DFT results

C14H9NOS [P2_1, monoclinic] was studied in r²SCAN+rVV10 shifted to the HSE06 gap, where its static index of refraction (electronic only) equals 1.88, its electronic contribution to the dielectric constant equals 3.52, its real part of the complex refractive index at 589 nm equals 1.95, its Δn(λ → ∞) equals 0.457, its birefringence at a wavelength of 589 nm equals 0.537 and its V_d equals 14.

Within r²SCAN+rVV10 shifted to the HSE06 gap, C12H10Cl2HgN4 [P-1] is found to have a static index of refraction (electronic only) of 1.83, an electronic contribution to the dielectric constant of 3.35, a real part of the complex refractive index at 589 nm of 1.88, a Δn(λ → ∞) of 0.189, a birefringence at a wavelength of 589 nm of 0.214 and a V_d of 23.

K3MgIn3Br8 [R-3m, rhombohedral] was studied in r²SCAN+rVV10 shifted to the HSE06 gap, where its static index of refraction (electronic only) equals 1.88, its electronic contribution to the dielectric constant equals 3.52, its real part of the complex refractive index at 589 nm equals 1.95, its Δn(λ → ∞) equals 0.051, its birefringence at a wavelength of 589 nm equals 0.059 and its V_d equals 16.

Within r²SCAN+rVV10 shifted to the HSE06 gap, Cs2RbNpBr6 [P21/c] is found to have a static index of refraction (electronic only) of 1.66, an electronic contribution to the dielectric constant of 2.74, a real part of the complex refractive index at 589 nm of 1.68, a Δn(λ → ∞) of 0.021, a birefringence at a wavelength of 589 nm of 0.024 and a V_d of 40.

Within r²SCAN shifted to the HSE06 gap+SOC, Na6SrI8 [Fm-3m, cubic] is found to have a static index of refraction (electronic only) of 1.86, an electronic contribution to the dielectric constant of 3.46, a real part of the complex refractive index at 589 nm of 1.91, a V_d of 24, a threshold energy for direct absorption of 1 per micrometer of 4.48 eV and a calculated absorption onset energy minus bandgap of 0.03 eV.

Within r²SCAN shifted to the HSE06 gap, potassium aluminium tetrafluoride (KAlF4) [P4/mbm, tetragonal] is found to have a static index of refraction (electronic only) of 1.38, an electronic contribution to the dielectric constant of 1.92, a real part of the complex refractive index at 589 nm of 1.39, a Δn(λ → ∞) of 0.007, a birefringence at a wavelength of 589 nm of 0.007 and a V_d of 140.

Rb2MnU3O11 [R-3c, rhombohedral] was studied in r²SCAN+U shifted to the HSE06 gap, where its static index of refraction (electronic only) equals 2.14, its electronic contribution to the dielectric constant equals 4.56, its real part of the complex refractive index at 589 nm equals 2.24, its Δn(λ → ∞) equals 0.027, its birefringence at a wavelength of 589 nm equals 0.028 and its V_d equals 13.

RbSeO2F [P2_1/m, monoclinic] was studied in r²SCAN shifted to the HSE06 gap, where its static index of refraction (electronic only) equals 1.61, its electronic contribution to the dielectric constant equals 2.60, its real part of the complex refractive index at 589 nm equals 1.64, its Δn(λ → ∞) equals 0.163, its birefringence at a wavelength of 589 nm equals 0.176 and its V_d equals 37.

Within r²SCAN+rVV10 shifted to the HSE06 gap, Ba6SbAs2P [P21/c] is found to have a static index of refraction (electronic only) of 2.76, an electronic contribution to the dielectric constant of 7.59, a real part of the complex refractive index at 589 nm of 3.64, a Δn(λ → ∞) of 0.080, a birefringence at a wavelength of 589 nm of 0.334 and a threshold energy for direct absorption of 1 per micrometer of 1.65 eV.

FeCmTeO6 [P-31c, trigonal] was studied in r²SCAN+U shifted to the HSE06 gap, where its static index of refraction (electronic only) equals 1.99, its electronic contribution to the dielectric constant equals 3.98, its real part of the complex refractive index at 589 nm equals 2.04, its Δn(λ → ∞) equals 0.054, its birefringence at a wavelength of 589 nm equals 0.061 and its V_d equals 26.

Within r²SCAN+rVV10 shifted to the HSE06 gap, K2PaCl6 [C2/m, monoclinic] is found to have a static index of refraction (electronic only) of 1.65, an electronic contribution to the dielectric constant of 2.73, a real part of the complex refractive index at 589 nm of 1.67, a Δn(λ → ∞) of 0.009, a birefringence at a wavelength of 589 nm of 0.009 and a V_d of 47.

RbFeBP2O8(OH) [P21/c] was studied in r²SCAN+U shifted to the HSE06 gap, where its static index of refraction (electronic only) equals 1.64, its electronic contribution to the dielectric constant equals 2.67, its real part of the complex refractive index at 589 nm equals 1.66, its Δn(λ → ∞) equals 0.030, its birefringence at a wavelength of 589 nm equals 0.036 and its V_d equals 34.

BaAl2S4 [P4/nbm] was studied in r²SCAN+rVV10 shifted to the HSE06 gap, where its static index of refraction (electronic only) equals 2.06, its electronic contribution to the dielectric constant equals 4.24, its real part of the complex refractive index at 589 nm equals 2.11, its Δn(λ → ∞) equals 0.036, its birefringence at a wavelength of 589 nm equals 0.039 and its V_d equals 27.

Sr3ReH7 [P6_3/mmc, hexagonal] was studied in r²SCAN shifted to the HSE06 gap, where its static index of refraction (electronic only) equals 2.08, its electronic contribution to the dielectric constant equals 4.34, its real part of the complex refractive index at 589 nm equals 2.29, its Δn(λ → ∞) equals 0.013, its birefringence at a wavelength of 589 nm equals 0.050 and its threshold energy for direct absorption of 1 per micrometer equals 2.09 eV.

Within r²SCAN+U shifted to the HSE06 gap, BaCuCrF7 [Cc, monoclinic] is found to have a static index of refraction (electronic only) of 1.55, an electronic contribution to the dielectric constant of 2.39, a real part of the complex refractive index at 589 nm of 1.56, a Δn(λ → ∞) of 0.020, a birefringence at a wavelength of 589 nm of 0.020 and a V_d of 66.

Sc2O2Se [Fddd, orthorhombic] was studied in r²SCAN shifted to the HSE06 gap, where its static index of refraction (electronic only) equals 2.50, its electronic contribution to the dielectric constant equals 6.23, its real part of the complex refractive index at 589 nm equals 2.64, its Δn(λ → ∞) equals 0.184, its birefringence at a wavelength of 589 nm equals 0.228 and its V_d equals 14.

Ba4MnGa2S6F4 [Cmce, orthorhombic] was studied in r²SCAN shifted to the HSE06 gap, where its static index of refraction (electronic only) equals 2.03, its electronic contribution to the dielectric constant equals 4.12, its real part of the complex refractive index at 589 nm equals 2.09, its Δn(λ → ∞) equals 0.040, its birefringence at a wavelength of 589 nm equals 0.051 and its V_d equals 26.

Within r²SCAN shifted to the HSE06 gap, Cs3RbK2F6 [C2/m, monoclinic] is found to have a static index of refraction (electronic only) of 1.48, an electronic contribution to the dielectric constant of 2.19, a real part of the complex refractive index at 589 nm of 1.49, a Δn(λ → ∞) of 0.004, a birefringence at a wavelength of 589 nm of 0.004 and a V_d of 82.

Within r²SCAN+rVV10 shifted to the HSE06 gap, niobium oxide trifluoride (NbOF3) [P-1, triclinic] is found to have a static index of refraction (electronic only) of 1.66, an electronic contribution to the dielectric constant of 2.76, a real part of the complex refractive index at 589 nm of 1.69, a Δn(λ → ∞) of 0.089, a birefringence at a wavelength of 589 nm of 0.101 and a V_d of 34.

RbPd(SO4)2 [C2/m, monoclinic] was studied in r²SCAN shifted to the HSE06 gap, where its static index of refraction (electronic only) equals 1.85, its electronic contribution to the dielectric constant equals 3.44, its real part of the complex refractive index at 589 nm equals 1.98, its Δn(λ → ∞) equals 0.169, its birefringence at a wavelength of 589 nm equals 0.226 and its threshold energy for direct absorption of 1 per micrometer equals 2.67 eV.

C4H6F4O2 [P2_1/c, monoclinic] was studied in r²SCAN+rVV10 shifted to the HSE06 gap, where its static index of refraction (electronic only) equals 1.49, its electronic contribution to the dielectric constant equals 2.23, its real part of the complex refractive index at 589 nm equals 1.50, its Δn(λ → ∞) equals 0.020, its birefringence at a wavelength of 589 nm equals 0.020 and its V_d equals 100.

Rb2Hg3Sn2S8 [P2_1/c, monoclinic] was studied in r²SCAN+rVV10 shifted to the HSE06 gap, where its static index of refraction (electronic only) equals 2.24, its electronic contribution to the dielectric constant equals 5.00, its real part of the complex refractive index at 589 nm equals 2.37, its Δn(λ → ∞) equals 0.111, its birefringence at a wavelength of 589 nm equals 0.112 and its threshold energy for direct absorption of 1 per micrometer equals 2.81 eV.

Cs2PaUO6 [Fm-3m, cubic] was studied in r²SCAN shifted to the HSE06 gap, where its static index of refraction (electronic only) equals 2.01, its electronic contribution to the dielectric constant equals 4.06, its real part of the complex refractive index at 589 nm equals 2.05, its V_d equals 37, its threshold energy for direct absorption of 1 per micrometer equals 5.54 eV and its calculated absorption onset energy minus bandgap equals 1.74 eV.

Within r²SCAN+rVV10 shifted to the HSE06 gap, S2O6I2F2 [P212121] is found to have a static index of refraction (electronic only) of 1.87, an electronic contribution to the dielectric constant of 3.48, a real part of the complex refractive index at 589 nm of 1.94, a Δn(λ → ∞) of 0.122, a birefringence at a wavelength of 589 nm of 0.144 and a V_d of 16.